First-principles data

formula & symmetry & case & functional & remark & result \\
\hline
Hg$_2$CdSeTe$_2$ & Cm, monoclinic & neutral point defect V$_{Se}$, 36-atom supercell, referenced to the pure elements & LDA & doubtful: it includes the strain energy of another functional's geometry & E$_{form}$ 2.2 eV \\
Rh5Cu & P4/mmm & (110) surface, 7.6 Å film & r²SCAN+SOC & - & density of states within about 0.2 eV of the Fermi energy 1.694 states/eV per atom \\
A15 Mo3Si & Pm-3n & Rh substituting for Si, 1 in 8 & r2SCAN & - & density of states within about 0.4 eV of the Fermi energy 0.505 states/eV per atom \\
Be17Zr2 & R-3m & neutral Zr vacancy, 38-atom cell & HSE06 & - & density of states within about 0.4 eV of the Fermi energy 0.143 states/eV per atom \\
Na2HgF4 & C2/m & - & HSE06 & - & calculated energy gap 4.2 eV \\
BaMgAsH & P3m1 & Se substituting for As, 1 in 9 & r²SCAN+D3(BJ) & - & substitution energy E$_{sub}$ 0.2 eV \\
MoTi$_4$(101) & I4/m, tetragonal & d$_{slab}$ = 8.7 Å & HSEsol & - & electron work function 3.7 eV \\
Ag2O3 & Fdd2 & In substituting for Ag, 25% In & HSE06 & - & calculated largest E$_g$ near the Fermi energy 1.735 eV; calculated E$_{gap}$ (HOMO-LUMO) 1.735 eV \\
GeSi$_5$C$_5$Sn & P2, monoclinic & - & mBJ & - & calculated largest E$_g$ near the Fermi energy 0.744 eV; calculated E$_{gap}$ (HOMO-LUMO) 0.744 eV \\
ordered Mg$_{0.4}$Cd$_{0.2}$Zn$_{0.4}$S(100) & I-4m2, tetragonal & d$_{slab}$ = 3.9 Å & AM05 & doubtful: it includes the strain energy of another functional's geometry & surface formation energy 0.5 J m-2 \\
Sn$_2$Pd$_3$Sc$_2$(11-20) & R3m, rhombohedral & d$_{slab}$ = 9.1 Å & r2SCAN & - & density of states within about 0.2 eV of the Fermi energy 0.713 states/eV per atom \\
Ga$_4$Rh$_2$IrSr & R-3m, rhombohedral & point defect Ba$_{Sr}$, substituted fraction x = 1/4 & LDA & - & density of states within about 0.4 eV of the Fermi energy 0.408 states/eV per atom \\